According to LAK on r²SCAN geometries, an O atom (bonded to 1 In, 1 Ga and 1 Zn; 3.26 Å from the defect) at interstitial H (charge -1; as H on metal; nearest metals Zn at 1.7 Å, In at 1.8 Å, Ga at 3.0 Å, Zn at 3.0 Å and Ga at 3.5 Å) in amorphous InGaZnO4 (cooled at 270 K/ps) (remark: such values missed their lab check; a learned potential made the glass; usually not the lowest form at this charge) has a ¹⁷O QCC (C_Q) of 5.28 MHz.